Computed values

## wurtzite zinc oxide, complex of S replacing O and S replacing O, charge +1, spin 1/2, about Cs symmetry, nucleus: Zn with 3 O at 1.93 to 1.94 Å and 1 S at 2.34 Å, 2.34 Å from the atom with the most spin, mean of 2 alike
PBEsol on HSE06 geometries results
remark: this charge is never the stable one; the isotropic part lacks core polarization
isotropic hyperfine coupling constant of ⁶⁷Zn: -2.49 MHz
axial hyperfine parameter b(⁶⁷Zn) (where A∥ = a + 2b): 3.90 MHz